DFT results

Crystal; Symmetry; Case; Method; Result
LiBaSrAlO4; Cmc21; -; GGA-PBE; ΔEf -2.64 eV per atom
SrMo2O7; P2/c; -; r²SCAN; calculated smallest direct band-gap energy Eg,dir 4.13 eV
Al2Si4O11; P1; -; r²SCAN; ΔEf -3.08 eV per atom
LuMn4P2; P42/mnm; -; r²SCAN; ΔEf -0.72 eV per atom
RaBaTi2Se6 (radium barium titanium selenide); P3m1; -; HSEsol; ΔEf -1.71 eV per atom
LaIrI (lanthanum iridium iodide); P-3m1; -; r2SCAN+rVV10; atomic volume 31.8 Å^3/atom
AgAu3O4 (silver gold oxide); P-1; -; HSE; calculated smallest direct band-gap energy Eg,dir 1.72 eV
MnBO3; R-3; -; GGA-PBE; atomic volume 9.1 Å^3/atom
Na2Ta2CSb2; I4/mmm; -; r²SCAN; calculated band gap 0.00 eV
Gd2CF2; P-3m1; -; r²SCAN; calculated smallest direct band-gap energy Eg,dir 1.39 eV
Pb5S2I6; C2/m; -; r2SCAN+rVV10; magnetic moment 0.00 μ_B/atom
Y2ScB4N; R3m; -; r²SCAN; "shear modulus 157 GPa; Young's modulus of elasticity 362 GPa"
YbMgIn; P-62m; -; r²SCAN; "calculated density 6.62 g/cm³; signed distance to the hull of all other phases (positive above) -19 meV per atom; cohesive energy per atom 2.48 eV per atom; density of states at the Fermi level 1.07 per eV per atom"
Fe3Cr3O8 (iron chromium oxide); R-3m; -; r²SCAN; magnetic moment 0.33 μ_B/atom
TiSi2O6; C2; compare: mixture; RPBE against the same mixture; E_RPBE(compound) − E_RPBE(competing-phase mixture) -5 meV per atom
CoFeF6; R-3; -; r²SCAN; ΔEf -2.37 eV per atom